1. Cs2NaTiCl6 [Fm-3m], at 1.5 GPa: r²SCAN (remark: doubtful: the average over energy may be far from the value at the Fermi level itself, and can even change the other way) D(E) averaged from about 0.2 eV below to about 0.2 eV above E_F 0.747 states/eV per atom
2. NbRuIrCu [Pmmm], +2.4% biaxial strain in the (001) plane: rMGGAC D(E) averaged from about 0.2 eV below to about 0.2 eV above E_F 0.881 states/eV per atom, mean Fermi speed 3.013 10⁵ m/s